* Ga2O3 (R-3m), (0001) surface: band alignment in G0W0 (on r2SCAN's bands) (remark: the crystal distorts in a learned potential) G₀W₀ ionisation potential (IP) 9.71 eV, depth of the G0W0 conduction band minimum below the vacuum level at the most stable surface 4.81 eV; vs lab value: Ga2O3 (β): electron affinity = 4 eV (bulk)
* BaIrTe2 (P4/nmm, #129): r2SCAN D_calc 7.97 g/cc, atomisation energy per atom 4.39 eV atom⁻¹, DOS(EF) 0.465 per eV per atom
* Ag3Sn (Amm2, #38), (100) facet, slab: large: BEEF-vdW, on RPBE's structures E_ads(S) from BEEF-vdW -0.38 eV
* Sr3Ta4O12F2 (R-3m, #166), W substituting for Ta: the study of a defect in HSE06 (with r2SCAN's lattice and size correction) EA − E_VBM of the defect (HSE06) 3.96 eV, HSE06 trap depth of the deepest defect level, relative to the nearest band edge 1.43 eV, HSE06 donor transition level of the dopant below the conduction-band minimum 1.43 eV
* Hf18C12Te5 (P-62m): r2SCAN ΔEf -0.9 eV atom⁻¹
* CuMgVO4 (Cmcm, #63): r2SCAN+U calculated energy gap 1.4 eV
* ScGeO3 (P-31m, #162): HSE06 calculated energy gap 4.3 eV
* BiP9 (P21/m, #11): r2SCAN ΔEf 0.0 eV atom⁻¹
* CaY2ScAl3HfO12 (Ibca): HSE06 calculated energy gap 6.2 eV
* CuZnVO4 (Imma, #74), element: O: r2SCAN+U formation energy of a surface O vacancy 1.63 eV
* ordered In0.75Ga0.25N (I-42m, #121), (110) facet: r2SCAN+rVV10 surface formation energy 1.8 J m-2
* Cd4BeS5 (I-4, #82): r2SCAN D_calc 4.54 g/cc, energy above the lowest-energy combination of other phases 25 meV per atom, atomisation energy per atom 3.15 eV atom⁻¹
* lithium-intercalated graphite (LiC6): r2SCAN D_calc 2.22 g/cc, energy above the lowest-energy combination of other phases 2 meV per atom, atomisation energy per atom 6.78 eV atom⁻¹, DOS(EF) 0.16 per eV per atom
* wurtzite aluminum arsenide (P63mc, #186), (10-10) facet: HSE06, as a correction to r2SCAN+rVV10 ionization potential from the HSE06 hybrid functional 5.73 eV, hybrid-functional (HSE06) electron affinity at the most stable facet 3.33 eV; vs lab value: AlAs (F-43m): ionisation energy = 6 eV, electron affinity = 3.5 eV (300 K)
* Ni3Cu2 (C2/m, #12), (100) facet: RPBE adsorption energy of intact H2O (RPBE) -0.15 eV
* TiPd4Zn3 (I4/mmm), (114) surface: r2SCAN surface formation energy 1.5 J m-2